Relaxed structures from a DFT study of COOH adsorbed on Mo(110) precovered with 2.3 acac per nm²

They can include metastable forms and reference structures, such as a clean host or a free molecule. Learned potentials proposed many of the starting structures, and made any amorphous part.

A slab (C21H29Mo100O10), relaxed in rev-vdW-DF2 with the first 50 atoms held:
160
Lattice="13.6343 0 0 -4.5448 12.8545 0 0 0 25" pbc="T T F"
Mo 0 0 6
Mo 2.727 0 6
Mo 5.454 0 6
Mo 8.181 0 6
Mo 10.907 0 6
Mo -0.909 2.571 6
Mo 1.818 2.571 6
Mo 4.545 2.571 6
Mo 7.272 2.571 6
Mo 9.998 2.571 6
Mo -1.818 5.142 6
Mo 0.909 5.142 6
Mo 3.636 5.142 6
Mo 6.363 5.142 6
Mo 9.089 5.142 6
Mo -2.727 7.713 6
Mo 0 7.713 6
Mo 2.727 7.713 6
Mo 5.454 7.713 6
Mo 8.181 7.713 6
Mo -3.636 10.284 6
Mo -0.909 10.284 6
Mo 1.818 10.284 6
Mo 4.545 10.284 6
Mo 7.272 10.284 6
Mo 0.909 1.286 8.226
Mo 3.636 1.286 8.226
Mo 6.363 1.286 8.226
Mo 9.089 1.286 8.226
Mo 11.816 1.286 8.226
Mo 0 3.856 8.226
Mo 2.727 3.856 8.226
Mo 5.454 3.856 8.226
Mo 8.181 3.856 8.226
Mo 10.907 3.856 8.226
Mo -0.909 6.427 8.226
Mo 1.818 6.427 8.226
Mo 4.545 6.427 8.226
Mo 7.272 6.427 8.226
Mo 9.999 6.427 8.226
Mo -1.818 8.998 8.226
Mo 0.909 8.998 8.226
Mo 3.636 8.998 8.226
Mo 6.363 8.998 8.226
Mo 9.089 8.998 8.226
Mo -2.727 11.569 8.226
Mo 0 11.569 8.226
Mo 2.727 11.569 8.226
Mo 5.454 11.569 8.226
Mo 8.181 11.569 8.226
Mo 10.915 0.019 10.4
Mo 4.548 2.58 10.403
Mo 9.07 5.12 10.409
Mo -1.819 5.168 10.434
Mo 0.903 5.16 10.438
Mo 5.457 7.72 10.42
Mo 8.185 7.736 10.435
Mo 10.899 7.728 10.445
Mo -0.931 10.276 10.443
Mo 3.625 12.838 10.442
Mo 0.002 0.022 10.473
Mo 5.43 0.014 10.479
Mo -0.906 2.589 10.492
Mo 1.819 2.57 10.465
Mo 7.264 2.584 10.457
Mo 9.989 2.57 10.456
Mo 3.622 5.152 10.466
Mo 6.372 5.15 10.477
Mo 0.004 7.716 10.47
Mo 2.729 7.719 10.46
Mo 1.802 10.282 10.465
Mo 4.551 10.266 10.475
Mo 7.255 10.294 10.496
Mo 9.979 10.29 10.472
Mo -1.828 12.846 10.49
Mo 6.261 1.25 12.602
Mo 9.111 1.229 12.572
Mo 5.377 3.832 12.632
Mo -0.105 3.859 12.604
Mo 2.716 3.884 12.571
Mo 7.219 6.378 12.618
Mo -0.873 6.466 12.601
Mo 4.476 6.464 12.644
Mo 9.966 6.487 12.6
Mo 9.049 8.936 12.631
Mo 0.957 8.972 12.574
Mo -2.711 11.499 12.633
Mo 2.735 11.561 12.586
Mo 0.916 1.219 12.707
Mo 11.778 1.248 12.665
Mo 3.611 1.354 12.696
Mo 8.169 3.745 12.702
Mo 10.827 3.893 12.659
Mo 1.753 6.397 12.702
Mo 6.348 8.915 12.655
Mo -1.892 9.013 12.653
Mo 3.615 9.116 12.679
Mo -0.073 11.491 12.676
Mo 8.065 11.54 12.673
Mo 5.41 11.661 12.664
O -0.402 2.35 14.089
O 6.823 4.849 14.069
O 1.436 12.484 14.056
O 8.607 2.425 14.321
O 2.216 5.131 14.338
O -1.543 7.64 14.348
O 7.763 9.176 14.264
O 5.042 9.365 14.295
O -3.162 12.791 14.336
C 10.774 7.325 14.365
C 3.745 0.039 14.476
C 5.084 0.659 14.543
C 10.97 2.647 14.462
C 12.272 3.332 14.539
C 4.582 5.256 14.467
C 5.916 5.871 14.54
C 3.309 5.969 14.629
C 2.477 0.748 14.667
H 11 1.546 14.729
C 9.663 3.29 14.654
H 4.554 4.152 14.711
C 7.855 10.528 14.68
C 5.212 10.712 14.689
H -0.825 11.786 14.739
C 6.572 11.229 14.769
H 6.629 12.151 15.355
H 3.198 10.883 15.464
H 6.665 1.702 15.595
H 0.156 4.464 15.585
H 7.492 6.915 15.596
O 10.226 7.504 15.598
H 9.813 10.329 15.567
C -0.875 4.11 15.739
C 6.443 6.618 15.742
H 2.035 7.336 15.687
C 5.641 1.338 15.773
H 1.211 2.055 15.807
C 3.035 6.889 15.795
H 3.764 7.707 15.842
C 8.814 10.705 15.834
C 4.229 11.143 15.754
C 2.215 1.619 15.873
H 2.936 2.443 15.944
C 9.366 4.109 15.886
H 8.327 4.457 15.863
H -1.508 4.992 15.9
H 5.867 7.539 15.895
H 4.274 12.23 15.914
H 10.012 4.99 15.96
H 5.021 2.201 16.051
H 8.914 11.768 16.092
H -2.724 7.924 16.168
H 5.655 0.632 16.624
H 6.369 5.989 16.649
H -0.907 3.484 16.651
H 3.066 6.324 16.746
H 8.447 10.149 16.717
H 4.458 10.635 16.71
H 2.277 1.015 16.798
H 9.507 3.486 16.789

A slab (C21H29Mo100O10), relaxed in rev-vdW-DF2 with the first 50 atoms held:
160
Lattice="13.6343 0 0 -4.5448 12.8545 0 0 0 25" pbc="T T F"
Mo 0 0 6
Mo 2.727 0 6
Mo 5.454 0 6
Mo 8.181 0 6
Mo 10.907 0 6
Mo -0.909 2.571 6
Mo 1.818 2.571 6
Mo 4.545 2.571 6
Mo 7.272 2.571 6
Mo 9.998 2.571 6
Mo -1.818 5.142 6
Mo 0.909 5.142 6
Mo 3.636 5.142 6
Mo 6.363 5.142 6
Mo 9.089 5.142 6
Mo -2.727 7.713 6
Mo 0 7.713 6
Mo 2.727 7.713 6
Mo 5.454 7.713 6
Mo 8.181 7.713 6
Mo -3.636 10.284 6
Mo -0.909 10.284 6
Mo 1.818 10.284 6
Mo 4.545 10.284 6
Mo 7.272 10.284 6
Mo 0.909 1.286 8.226
Mo 3.636 1.286 8.226
Mo 6.363 1.286 8.226
Mo 9.089 1.286 8.226
Mo 11.816 1.286 8.226
Mo 0 3.856 8.226
Mo 2.727 3.856 8.226
Mo 5.454 3.856 8.226
Mo 8.181 3.856 8.226
Mo 10.907 3.856 8.226
Mo -0.909 6.427 8.226
Mo 1.818 6.427 8.226
Mo 4.545 6.427 8.226
Mo 7.272 6.427 8.226
Mo 9.999 6.427 8.226
Mo -1.818 8.998 8.226
Mo 0.909 8.998 8.226
Mo 3.636 8.998 8.226
Mo 6.363 8.998 8.226
Mo 9.089 8.998 8.226
Mo -2.727 11.569 8.226
Mo 0 11.569 8.226
Mo 2.727 11.569 8.226
Mo 5.454 11.569 8.226
Mo 8.181 11.569 8.226
Mo 2.73 0.009 10.445
Mo 8.177 0.004 10.421
Mo 4.527 2.559 10.418
Mo 12.717 2.565 10.404
Mo 9.072 5.136 10.439
Mo 5.443 7.714 10.449
Mo 8.18 7.694 10.414
Mo -0.923 10.272 10.401
Mo 4.512 10.282 10.419
Mo 5.468 0 10.475
Mo 1.795 2.588 10.473
Mo 7.255 2.566 10.467
Mo 9.981 2.59 10.474
Mo -1.809 5.144 10.463
Mo 6.37 5.13 10.473
Mo 0.914 5.159 10.479
Mo 3.659 5.154 10.465
Mo -0.014 7.71 10.476
Mo 2.713 7.732 10.476
Mo 10.902 7.702 10.493
Mo 1.8 10.305 10.496
Mo 7.259 10.274 10.458
Mo 9.994 10.288 10.465
Mo 6.355 12.849 10.479
Mo 9.069 12.845 10.459
Mo 6.291 9.054 12.528
Mo 3.649 1.299 12.579
Mo 0.908 1.396 12.597
Mo 11.823 1.367 12.632
Mo 2.742 3.939 12.641
Mo 5.519 3.865 12.646
Mo 10.894 3.868 12.57
Mo 1.893 6.431 12.623
Mo 7.269 6.434 12.575
Mo 9.97 6.525 12.604
Mo 3.71 9.069 12.622
Mo -2.669 11.564 12.582
Mo 5.478 11.665 12.622
Mo 6.235 1.292 12.669
Mo 9.037 1.347 12.651
Mo -0.066 3.859 12.701
Mo 8.224 3.922 12.725
Mo -0.832 6.427 12.715
Mo 4.527 6.523 12.652
Mo -1.787 9.047 12.67
Mo 9.021 9.043 12.677
Mo 0.893 9.139 12.687
Mo -0.109 11.594 12.67
Mo 2.806 11.637 12.655
Mo 8.271 11.598 12.717
O 2.337 2.167 14.071
O -2.32 7.328 14.081
O 6.789 12.523 14.081
O 2.997 10.181 14.239
O 0.543 6.431 14.336
O -3.981 11.63 14.333
O 1.944 12.706 14.291
O 9.555 3.928 14.358
C 5.529 5.043 14.409
O 5.934 6.319 14.37
C 10.069 0.19 14.543
C 10.216 1.653 14.469
C 1.078 2.694 14.548
C 1.224 4.163 14.48
C 10.055 7.876 14.54
C 10.251 9.336 14.473
C 9.123 2.619 14.643
H 11.249 2.039 14.721
H 2.254 4.552 14.747
C 0.134 5.13 14.668
C 1.754 9.663 14.691
C 9.191 10.338 14.653
C 0.729 12.106 14.695
H -2.345 9.686 14.754
C 0.685 10.656 14.794
H 4.457 1.113 15.441
H -0.168 10.307 15.383
H 0.588 0.863 15.596
H 9.553 6.051 15.585
H 2.631 7.906 15.58
H 5.035 11.219 15.589
C 4.54 0.057 15.743
H 7.434 3.368 15.741
O 5.145 4.662 15.655
C 9.503 7.14 15.739
C 4.986 12.307 15.746
H 7.622 1.611 15.837
C 0.605 1.949 15.776
C 8.174 2.56 15.815
H -1.496 5.913 15.825
C 1.926 8.707 15.847
H 7.603 11.166 15.842
H -1.325 4.152 15.945
C -0.768 5.095 15.88
H 8.448 7.403 15.89
H 7.725 9.396 15.944
C 8.305 10.325 15.877
H -1.019 12.52 15.904
H 3.93 12.558 15.902
H -0.411 2.262 16.052
H 0.967 8.24 16.109
H 5.284 5.43 16.255
H 1.277 2.159 16.628
H 5.091 0.017 16.703
H 10.067 7.4 16.654
H 2.317 9.247 16.73
H 5.561 12.57 16.652
H 8.73 2.672 16.765
H -0.169 5.215 16.802
H 8.921 10.42 16.791

A slab (C21H29Mo100O10), relaxed in rev-vdW-DF2 with the first 50 atoms held:
160
Lattice="13.6343 0 0 -4.5448 12.8545 0 0 0 25" pbc="T T F"
Mo 0 0 6
Mo 2.727 0 6
Mo 5.454 0 6
Mo 8.181 0 6
Mo 10.907 0 6
Mo -0.909 2.571 6
Mo 1.818 2.571 6
Mo 4.545 2.571 6
Mo 7.272 2.571 6
Mo 9.998 2.571 6
Mo -1.818 5.142 6
Mo 0.909 5.142 6
Mo 3.636 5.142 6
Mo 6.363 5.142 6
Mo 9.089 5.142 6
Mo -2.727 7.713 6
Mo 0 7.713 6
Mo 2.727 7.713 6
Mo 5.454 7.713 6
Mo 8.181 7.713 6
Mo -3.636 10.284 6
Mo -0.909 10.284 6
Mo 1.818 10.284 6
Mo 4.545 10.284 6
Mo 7.272 10.284 6
Mo 0.909 1.286 8.226
Mo 3.636 1.286 8.226
Mo 6.363 1.286 8.226
Mo 9.089 1.286 8.226
Mo 11.816 1.286 8.226
Mo 0 3.856 8.226
Mo 2.727 3.856 8.226
Mo 5.454 3.856 8.226
Mo 8.181 3.856 8.226
Mo 10.907 3.856 8.226
Mo -0.909 6.427 8.226
Mo 1.818 6.427 8.226
Mo 4.545 6.427 8.226
Mo 7.272 6.427 8.226
Mo 9.999 6.427 8.226
Mo -1.818 8.998 8.226
Mo 0.909 8.998 8.226
Mo 3.636 8.998 8.226
Mo 6.363 8.998 8.226
Mo 9.089 8.998 8.226
Mo -2.727 11.569 8.226
Mo 0 11.569 8.226
Mo 2.727 11.569 8.226
Mo 5.454 11.569 8.226
Mo 8.181 11.569 8.226
Mo 7.267 2.571 10.421
Mo 9.977 2.571 10.412
Mo 3.641 5.111 10.435
Mo 6.395 5.171 10.41
Mo 0.014 7.696 10.448
Mo 8.179 7.714 10.448
Mo -0.926 10.27 10.432
Mo 1.799 10.253 10.421
Mo 7.258 10.258 10.426
Mo 2.735 0.016 10.453
Mo 1.805 2.585 10.473
Mo 4.555 2.563 10.473
Mo 12.718 2.566 10.467
Mo -1.816 5.145 10.482
Mo 0.906 5.123 10.451
Mo 9.111 5.141 10.469
Mo -2.727 7.738 10.461
Mo 2.751 7.7 10.49
Mo 5.439 7.727 10.481
Mo -3.632 10.294 10.496
Mo 4.553 10.295 10.455
Mo -4.51 12.844 10.475
Mo 0.907 12.846 10.473
Mo 3.635 12.845 10.466
Mo 6.385 12.846 10.454
Mo 0.836 1.237 12.641
Mo 3.639 1.337 12.61
Mo 9.102 1.324 12.56
Mo 11.841 1.283 12.554
Mo 2.644 3.837 12.632
Mo 8.19 3.841 12.639
Mo 5.485 3.85 12.627
Mo 7.285 6.429 12.57
Mo -0.939 6.464 12.6
Mo 6.357 8.928 12.642
Mo -1.717 9.023 12.619
Mo 0.904 9.04 12.577
Mo 8.09 11.525 12.647
Mo 0.078 11.62 12.616
Mo 2.775 11.554 12.649
Mo 6.45 1.351 12.686
Mo 10.91 3.802 12.692
Mo 0.012 3.886 12.716
Mo 4.605 6.327 12.662
Mo 1.926 6.409 12.652
Mo 10.05 6.475 12.656
Mo 9.079 9.035 12.705
Mo 3.625 9.058 12.668
Mo -2.626 11.594 12.675
Mo 5.523 11.639 12.685
O 4.973 0.328 14.073
O 8.546 5.489 14.076
O 2.176 8.735 14.236
O 9.574 0.044 14.309
O -0.482 5.187 14.313
O 4.929 8.557 14.252
O -2.438 10.115 14.258
O -3.554 12.634 14.275
O 3.352 2.728 14.383
C 4.565 3.289 14.434
C 9.451 4.456 14.54
C 10.788 5.07 14.48
C 1.33 12.15 14.533
C 2.664 12.775 14.473
C 3.939 12.068 14.63
H 7.233 1.023 14.74
C 12.063 4.367 14.66
H 10.822 6.176 14.714
C 4.758 7.23 14.703
C 2.112 7.381 14.67
C 9.953 9.585 14.697
C 8.885 12.005 14.672
C 3.406 6.707 14.783
C 8.86 10.557 14.77
H 12.429 0.965 15.259
H 8.003 10.194 15.348
H 3.358 5.776 15.358
H 6.79 7.079 15.414
H 7.841 3.487 15.604
H 0.167 7.625 15.572
H -0.269 11.128 15.564
O 5.027 3.383 15.705
C 8.906 3.728 15.749
C 5.769 6.834 15.75
H -2.693 7.968 15.721
H 5.193 10.681 15.701
C 0.786 11.401 15.726
C 8.087 12.813 15.66
H -0.319 3.035 15.801
C 1.157 7.218 15.829
C 4.219 11.18 15.817
H 9.444 2.782 15.902
C 12.358 3.567 15.905
C 10.121 8.68 15.896
H 3.463 10.392 15.915
H 1.347 10.47 15.879
H 7.122 12.339 15.881
H 5.724 5.757 15.957
H 11.572 2.832 16.112
H 1.031 6.157 16.084
H 9.199 8.111 16.092
H 4.369 2.938 16.288
H 13.204 0.082 16.601
H 0.855 12.022 16.638
H 9.004 4.35 16.658
H 5.572 7.388 16.688
H 1.543 7.756 16.716
H 4.234 11.783 16.744
H -1.201 4.251 16.772
H -3.266 9.271 16.797

A slab (C21H29Mo100O10), relaxed in rev-vdW-DF2 with the first 50 atoms held:
160
Lattice="13.6343 0 0 -4.5448 12.8545 0 0 0 25" pbc="T T F"
Mo 0 0 6
Mo 2.727 0 6
Mo 5.454 0 6
Mo 8.181 0 6
Mo 10.907 0 6
Mo -0.909 2.571 6
Mo 1.818 2.571 6
Mo 4.545 2.571 6
Mo 7.272 2.571 6
Mo 9.998 2.571 6
Mo -1.818 5.142 6
Mo 0.909 5.142 6
Mo 3.636 5.142 6
Mo 6.363 5.142 6
Mo 9.089 5.142 6
Mo -2.727 7.713 6
Mo 0 7.713 6
Mo 2.727 7.713 6
Mo 5.454 7.713 6
Mo 8.181 7.713 6
Mo -3.636 10.284 6
Mo -0.909 10.284 6
Mo 1.818 10.284 6
Mo 4.545 10.284 6
Mo 7.272 10.284 6
Mo 0.909 1.286 8.226
Mo 3.636 1.286 8.226
Mo 6.363 1.286 8.226
Mo 9.089 1.286 8.226
Mo 11.816 1.286 8.226
Mo 0 3.856 8.226
Mo 2.727 3.856 8.226
Mo 5.454 3.856 8.226
Mo 8.181 3.856 8.226
Mo 10.907 3.856 8.226
Mo -0.909 6.427 8.226
Mo 1.818 6.427 8.226
Mo 4.545 6.427 8.226
Mo 7.272 6.427 8.226
Mo 9.999 6.427 8.226
Mo -1.818 8.998 8.226
Mo 0.909 8.998 8.226
Mo 3.636 8.998 8.226
Mo 6.363 8.998 8.226
Mo 9.089 8.998 8.226
Mo -2.727 11.569 8.226
Mo 0 11.569 8.226
Mo 2.727 11.569 8.226
Mo 5.454 11.569 8.226
Mo 8.181 11.569 8.226
Mo 1.843 2.569 10.437
Mo 4.522 2.569 10.441
Mo 7.252 2.559 10.425
Mo 0.899 5.118 10.417
Mo 3.665 5.166 10.428
Mo -0.93 10.259 10.425
Mo 1.834 10.301 10.437
Mo 4.539 10.255 10.414
Mo 9.974 10.297 10.44
Mo 9.073 12.847 10.392
Mo 5.435 0.002 10.501
Mo 8.19 0.004 10.455
Mo 9.995 2.571 10.481
Mo 12.717 2.577 10.472
Mo 6.388 5.136 10.466
Mo 9.098 5.141 10.489
Mo 11.813 5.128 10.479
Mo -2.706 7.691 10.452
Mo 0.023 7.713 10.465
Mo 2.726 7.728 10.464
Mo 5.459 7.71 10.467
Mo 8.18 7.743 10.46
Mo 7.258 10.289 10.472
Mo -1.824 12.841 10.498
Mo 6.388 12.847 10.472
Mo -1.903 8.987 12.53
Mo 0.892 1.269 12.605
Mo 6.322 1.309 12.601
Mo 9.107 1.307 12.576
Mo -0.002 3.843 12.578
Mo 2.71 3.88 12.609
Mo 5.531 3.862 12.596
Mo 1.921 6.315 12.634
Mo 4.56 6.424 12.587
Mo 9.974 6.441 12.611
Mo 3.619 8.946 12.626
Mo 9.156 8.967 12.586
Mo -2.751 11.639 12.642
Mo 2.786 11.621 12.645
Mo 5.33 11.556 12.606
Mo 11.78 1.26 12.657
Mo 8.203 3.809 12.701
Mo 10.957 3.896 12.737
Mo -0.765 6.451 12.699
Mo 7.329 6.481 12.671
Mo 0.919 9.074 12.681
Mo 6.341 9.056 12.744
Mo 0.013 11.439 12.686
Mo 8.287 11.614 12.724
Mo 3.653 1.354 12.823
O 5.83 5.492 14.08
O -0.546 8.372 14.053
O 8.111 10.009 14.103
C 1.413 2.624 14.173
O 6.785 -0.001 14.254
O 10.438 5.19 14.335
O 2.226 8.566 14.282
O -1.482 11.41 14.3
O 7.325 12.652 14.316
O 2.757 2.736 14.389
C 6.733 4.462 14.541
C 8.07 5.079 14.487
C 1.009 12.202 14.59
C 9.342 4.378 14.684
H 8.096 6.189 14.718
C 2.16 7.213 14.686
C 6.07 12.108 14.654
C 4.468 0.372 14.784
C 0.86 6.596 14.839
C -0.476 7.156 14.766
C 6.925 9.622 14.782
C 5.932 10.684 14.837
C -1.394 12.686 14.83
H 9.634 1.15 15.014
H -0.219 2.84 15.147
O 0.714 3.125 15.275
H 4.223 7.159 15.343
H 0.896 5.649 15.389
H 5.028 10.402 15.386
C 9.788 0.171 15.515
H 4.688 1.187 15.491
H 5.118 3.482 15.58
H -2.432 7.385 15.626
H 2.047 10.591 15.617
H -3.411 12.732 15.626
C 6.181 3.723 15.739
C 3.226 6.848 15.693
H 4.255 12.601 15.731
H 7.902 7.985 15.775
C 1.216 11.291 15.788
C 2.165 0.123 15.922
H 6.719 2.777 15.891
H 10.578 3.067 15.869
H 3.245 5.763 15.869
C -1.425 7.059 15.924
C 9.628 3.616 15.955
C 7.165 8.769 15.997
H 0.313 10.695 15.982
H 2.212 1.169 16.241
H 8.833 2.9 16.194
H -1.49 6.019 16.273
H 6.229 8.288 16.316
H 10.319 0.387 16.462
H 6.268 4.338 16.654
H 3.022 7.361 16.653
H 1.437 11.901 16.686
H 9.717 4.331 16.794
H -1.074 7.692 16.759
H 7.548 9.379 16.836
H -2.107 12.34 16.785
